Simulation summary

PtO2N2 [R-3m], F_{O} / HSE06 (remark: further charges may be stable) / transition level above valence band (+1/0): 1.35 eV / transition level below conduction band (+1/0): 2.00 eV / transition level above valence band (0/-1): 2.85 eV / transition level below conduction band (0/-1): 0.50 eV
SrGeTeO6 [P312], V_{Ge} / HSE06 (remark: further charges may be stable) / transition level above valence band (+1/0): 1.80 eV / transition level below conduction band (+1/0): 3.33 eV / transition level above valence band (0/-2): 2.96 eV / transition level below conduction band (0/-2): 2.17 eV / transition level above valence band (-2/-4): 4.03 eV / transition level below conduction band (-2/-4): 1.10 eV